DFT results

FeGa3 (P42/mnm) by r²SCAN -> thermal pressure at 300 K (a) 3.3 MPa/K, thermal pressure at 300 K (b) 3.3 MPa/K, thermal pressure at 300 K (c) 2.7 MPa/K
Ir2Si (Pnma) by r²SCAN -> thermal pressure at 300 K (a) 6.8 MPa/K, thermal pressure at 300 K (b) 6.1 MPa/K, thermal pressure at 300 K (c) 5.8 MPa/K